Crystal & Space group & Case & Method & Remark & Electron-phonon resistivity at 300 K [μΩ·cm] & expt. \\
\hline
magnesium scandium nitride (MgSc₂N) & R3̄m, no. 166 & - & PBEsol & - & 31.0 & - \\
Y₃NiZn₂Al₃ intermetallic & P6̄2m, no. 189 & - & PBEsol & - & 59.8 & - \\
cobalt hafnium silicide (Co₂HfSi₂) & I4/mmm, no. 139 & - & r²SCAN & - & 12.2 & - \\
palladium nickel germanide (PdNiGe₂) & Pmc2₁, no. 26 & constrained to the CoNiGe₂ lattice & r²SCAN & - & 10.7 & - \\
scandium tin carbide (Sc₆Sn₂C) & P3̄m1, no. 164 & constrained to the Sc₆Sn₂O lattice & r²SCAN & - & 67.4 & - \\
CaZrPt₂Al intermetallic & I4̄m2, no. 119 & - & r²SCAN & - & 65.9 & - \\
Mg₂NbIn intermetallic & P4/mmm, no. 123 & - & PBEsol & - & 12.3 & - \\
Zr₂BTe & P6₃/mmc, no. 194 & - & PBEsol & - & 35.1 & - \\
TaPd₃ intermetallic & I4/mmm, no. 139 & constrained to the TaNi₃ lattice & r²SCAN & - & 4.7 & - \\
TaTiCN & P-6m2 & on the lattice of TaWCN & PBEsol & doubtful & 84.9 & - \\
211 MAX phase vanadium aluminum carbide & - & -1% (101̄0) biaxial strain & PBEsol & - & 15.3 & unstrained V2AlC (211 MAX phase, P63/mmc): resistivity 25 μΩ cm (300 K) \\
WRuNi₂ intermetallic & I4̄m2, no. 119 & - & r²SCAN & - & 19.4 & - \\